{"formula": "reaction Ti(C6H6)2(g) + 1/2 [AlI3]2(g) + 3/2 H2(g) → TiAl(s) + 2 C6H6(g) + 3 HI(g)", "xc": "r2SCAN+rVV10//rev-vdW-DF2", "remark": "this method missed its lab check, putting depositions too far uphill", "electronic reaction energy [eV]": 2.72, "reaction free energy with each gas at 1 bar (200 °C) [eV]": 1.25, "reaction free energy with each gas at 1 bar (300 °C) [eV]": 0.97, "reaction free energy with each gas at 1 bar (400 °C) [eV]": 0.69}
{"formula": "gas-phase dissociation CoCl2(tmeda) → CoCl2 + tmeda", "case": "tmeda: tetramethylethylenediamine", "xc": "ωB97M-V//ωB97X-D3(BJ)", "remark": "not checked against measurements", "bond dissociation energy at 0 K [eV]": 2.27}
{"formula": "two-atom system of uncharged Ni and Pd in free space", "case": "b = 0 trajectory on the lowest electronic state found, as a function of relative translational energy", "xc": "scalar-relativistic MP2", "remark": "not checked against measurements", "distance of closest approach (at 1 eV) [Å]": 1.856, "distance of closest approach (at 3 eV) [Å]": 1.749, "distance of closest approach (at 10 eV) [Å]": 1.502, "distance of closest approach (at 30 eV) [Å]": 1.287, "distance of closest approach (at 100 eV) [Å]": 1.046, "distance of closest approach (at 300 eV) [Å]": 0.820}
{"formula": "coherently strained Ni on Ir(100)", "case": "3 monolayers", "xc": "r2SCAN+rVV10", "work function [eV]": 4.73, "shortest distance from the first layer to substrate Ir [Å]": 2.57, "Bader charge per atom of the first layer [e]": 0.14, "magnitude of the top layer's Hirshfeld spin moment per atom [μB]": 0.86, "top layer's d-band centre relative to the Fermi level [eV]": -1.57}
{"formula": "FeSi-type RuSi", "sg": "P2_13", "case": "substitutional fluorine impurity at the silicon site (FSi), μi = μi(pure element) for every species", "xc": "r2SCAN with HSE06 band edges", "remark": "an unsure finite-size correction; not checked against measurements", "formation energy with Fermi level in mid gap [eV]": 1.69, "most stable charge with Fermi level in mid gap [e]": 1}
{"formula": "Ga0.75Sc0.25N (wurtzite), Gd content 12.5% of cation sites", "case": "zero stress, one Ga30Sc12Gd6N48 special quasirandom structure (SQS)", "xc": "r2SCAN+rVV10", "remark": "not checked against measurements", "longitudinal sound speed along c at open circuit [km/s]": 6.44}
{"formula": "oxidation of Si(GeH3)(OH)2–GeH3 (SiGe model cluster) at the Si–Ge bond by CH3COOOH(aq)", "case": "with 3 extra water molecules treated explicitly, 1 mol L⁻¹ etchant, oxidation via a multistep mechanism", "xc": "ωB97M-V/SMD//B3LYP-D4", "remark": "this method missed its lab check; ωB97M-V's barriers for Ge and SiGe are far above those from measured etch rates", "Gibbs energy barrier at 25 °C (largest rise from the reactants or any minimum reached first) [kJ/mol]": 73.5, "log10 of the Eyring rate per bond in s⁻¹ (25 °C, 1 mol/L of etchant)": -0.1, "log10 of the second-order Eyring rate constant per bond in L mol⁻¹ s⁻¹ (25 °C, dilute limit)": -0.1}
{"formula": "gas-phase reaction Ge(OH)2 → Ge(OH) + OH", "xc": "a collision-limit estimate on PBE0-D3(BJ)", "remark": "not checked against measurements", "log10 of an upper bound on the high-pressure rate constant in s⁻¹ (200 °C)": -29.9, "log10 of an upper bound on the high-pressure rate constant in s⁻¹ (300 °C)": -21.6, "log10 of an upper bound on the high-pressure rate constant in s⁻¹ (400 °C)": -15.8}
{"formula": "Ta(CH3NCH2)(a) → Ta(a) + CH3NCH2(a) on the TaSi2(10-12) surface terminated by Si", "xc": "r2SCAN+rVV10//rev-vdW-DF2", "remark": "the same calculation in rev-vdW-DF2 missed its lab check", "activation barrier from the adsorbed reactant [eV]": 1.88}
{"formula": "two-atom system of uncharged Ti and Cr in free space", "case": "b = 0 trajectory on the lowest electronic state found, as a function of relative translational energy", "xc": "scalar-relativistic r2SCAN", "remark": "not checked against measurements", "distance of closest approach (at 300 eV) [Å]": 0.690, "distance of closest approach (at 1000 eV) [Å]": 0.4999, "distance of closest approach (at 3000 eV) [Å]": 0.3343}
{"formula": "amorphous In-Ga-Zn oxide (In:Ga:Zn = 2:1:1)", "case": "H atom (neighbours In at 1.74 Å (which has 4 O); nearest O at 2.37 and 2.73 Å) at interstitial H (charge -1; as H on metal; nearest metals In at 1.7 Å, Zn at 2.3 Å, Ga at 3.0 Å, In at 3.4 Å and In at 3.4 Å)", "xc": "HSE06 on r2SCAN geometries", "remark": "such values missed their lab check, which had only other elements; a learned potential made the glass; usually not the lowest form at this charge", "quadrupole coupling C_Q of ²H [MHz]": 0.061, "field-gradient asymmetry η": 0.10}
{"formula": "amorphous In-Ga-Zn oxide (In:Ga:Zn = 4:2:3)", "case": "O atom (bonded to 1 In and 2 Ga at 1.82 to 2.39 Å), defect-free, quenched sample 4", "xc": "r²SCAN", "remark": "such values missed their lab check; a learned potential made the glass", "quadrupole coupling C_Q of ¹⁷O [MHz]": -4.65, "field-gradient asymmetry η": 0.57}
{"formula": "SrNi3Ge2", "sg": "P6_3/mmc", "xc": "RPBE", "remark": "not checked against measurements", "ballistic conductance per area (across the (0001) plane) [×10¹⁵ S/m²]": 0.157, "ballistic conductance per area (across the (10-10) plane) [×10¹⁵ S/m²]": 0.707, "ballistic conductance per area (across the (11-20) plane) [×10¹⁵ S/m²]": 0.687, "ballistic conductance per area (across the (10-11) plane) [×10¹⁵ S/m²]": 0.688, "ballistic conductance per area (mean over all planes) [×10¹⁵ S/m²]": 0.561}
{"formula": "a-HfO2 (6.7 OH/nm²)", "case": "reaction MoCl5 → MoCl4* + Cl* at a full inhibitor layer of butylphosphonic acid (bound by BuPO3H2 + OH* → PC4H10O3* + H2O; 3.3 per nm²), surface cell area 1.19 nm²", "xc": "HSE06-D3(BJ)//r2SCAN+rVV10", "remark": "not checked against measurements; one patch of a glass that a learned potential made", "reaction energy (from the separated reactants to the adsorbed products) [eV]": -0.54}
{"formula": "the gas-phase reaction CH3C(CH3)O → CH3C(CH2)O + H", "xc": "CCSD(T)//PBE0-D3(BJ)", "remark": "not checked against measurements", "reaction enthalpy at 298 K [kJ/mol]": 402.6}
{"formula": "the transition state in the aqueous cleavage of the Ge-H bond of GeH2(GeH3)-H (a cluster model of germanium) by HF", "case": "3 further explicit waters, etchant at 1 mol/L, direct path with no adduct; at this point: Ge-F forms, Ge-H breaks and 4 H transfers", "xc": "ωB97M-V/SMD//B3LYP-D4", "Ge-H Wiberg bond order (bond to the leaving group)": 0.46, "intrinsic atomic orbital charge on the central Ge [e]": 0.52, "intrinsic atomic orbital charge on the leaving H [e]": -0.23, "Ge-F Wiberg bond order (forming bond)": 0.30}